Simulation summary

| Crystal | Space group | Case | Theory | ħω_p (Drude) [eV] |
|---|---|---|---|---|
| AlB2-type scandium diboride | - | - | r2SCAN, from the optical spectrum | 5.57 |
| hexagonal YRh2Zn3 | P6/mmm | - | r2SCAN, from the optical spectrum | 4.86 |
| tetragonal Zr2GeAs3 | P-4m2 | - | r2SCAN, from the optical spectrum | 3.96 |
| tetragonal Ta2Te | P4/nmm | - | r2SCAN+rVV10, from the optical spectrum | 2.38 |
| rhombohedral ScTi2N2 | R-3m | - | r2SCAN, from the optical spectrum | 3.18 |
| cubic Pd2MnSn | Fm-3m | - | r2SCAN, from the optical spectrum | 6.79 |
| orthorhombic Ho2HgPb3 | Cmmm | - | r2SCAN, from the optical spectrum | 5.15 |
| cubic CoPbSi | F-43m | - | r2SCAN, from the optical spectrum | 5.27 |
| cubic Mg2Ir6B | Fm-3m | wavelength: 633, thickness: 10 | PBEsol, from the optical spectrum | 4.43 |
| orthorhombic Ac2Hg5 | Cmcm | - | r2SCAN, from the optical spectrum | 3.36 |
| rhombohedral Zr4C3N | R-3m | - | r2SCAN, from the optical spectrum | 4.38 |
| tetragonal Sc3TiPd4 | P4/mmm | - | r2SCAN, from the optical spectrum | 4.29 |